Computed values

formula & symmetry & system & theory & remark & result \\
\hline
ZrSiO$_4$ & Pmc2$_1$, no. 26 & - & PBEsol & - & hole mass (harmonic mean over directions) 3.261 m_e \\
ScNbS$_4$ & I$\bar{4}$, no. 82 & - & MACE-MPA-0 (machine-learned potential) & - & volume 30 Å³/atom \\
Pb2SnTiO6 & P4mm & at 3 GPa & PBE & - & calculated smallest direct gap 2.007 eV \\
MgCd$_2$ZnTe$_4$ & Cm, no. 8 & -1% axial strain in the [001] direction & PBE & - & calculated smallest direct gap 0.983 eV \\
InAl2P3 & Cmc21 & -0.75% biaxial strain in the (001) plane & HSE06@PBE & - & calculated smallest direct gap 2.772 eV \\
Zn$_6$SSe$_5$ & P3m1, no. 156 & - & Stillinger-Weber (force field) & - & lowest optical phonon at the zone centre (negative if imaginary) 39.12 cm⁻¹ \\
Ga2AlInO6 & Cm & +3.6% uniaxial strain along [100], other dimensions held & r2SCAN & - & energy relative to the unstrained cell 11.28 meV/atom; uniaxial stress, positive in tension 7.664 GPa \\
Al$_3$GaH$_{12}$ & R$\bar{3}$m, no. 166 & - & PBEsol & - & volume 12 Å³/atom \\
PbO & - & atomically thin sheet, +0.5% uniaxial strain along the shortest lattice vector & r2SCAN & - & energy relative to the unstrained cell 0.096 meV/atom; uniaxial stress, positive in tension 0.238 N/m \\
Co$_2$PtNi$_2$ & R$\bar{3}$m, no. 166 & ε$_{biax}$ = +1.6% in the (0001) plane & PET-OMat-S (machine-learned potential) & - & energy relative to the unstrained cell 8.164 meV/atom; mean in-plane stress, positive in tension 6.546 GPa \\
elpasolite Cs$_2$NaLaCl$_6$ & - & - & PBEsol & without LO-TO splitting & top optical phonon 278 cm-1 \\
ZnS & P6$_3$/mmc, no. 194 & - & PET-OMat-S (machine-learned potential) & - & energy relative to the P63mc (form 1) structure 343.4 meV/atom \\
Si$_3$Ge$_2$Sn & Imm2, no. 44 & - & PBEsol & - & energy of formation 0.1 eV/atom \\
In4Ga3AlN8 & Pm & -1% biaxial strain in the (001) plane & GFN1-xTB (tight binding) & - & energy relative to the unstrained cell 1.194 meV/atom; mean in-plane stress, positive in tension -1.310 GPa \\
MgS & P6$_3$mc, no. 186 & ε$_{biax}$ = +1.5% in the (0001) plane & PBEsol & - & hole mass (harmonic mean over directions) 0.675 m_e; energy relative to the unstrained cell 3.073 meV/atom; mean in-plane stress, positive in tension 1.450 GPa \\
Sr$_3$Zr$_2$HfO$_9$ & P$\bar{3}$m1, no. 164 & - & revTPSS & doubtful: it includes the strain energy of another functional's geometry & energy of formation -3.3 eV/atom \\